r2SCAN+rVV10 predicts that the etch step *GaBr2 + Br2(g) → *GaBr2-Br + Br (on 1 P), where Br is shared with Ga (Br2 splitting its Br-Br bond; once the site has reacted with 2 Br2) on unpassivated GaP(110) surface (1.25 nm² surface cell) (remark: the molecule first splits at other atoms; the saddle covers only a later part of the step; so low a frequency is only rough) has a lower bound on the transition state's imaginary frequency of 58 cm-1.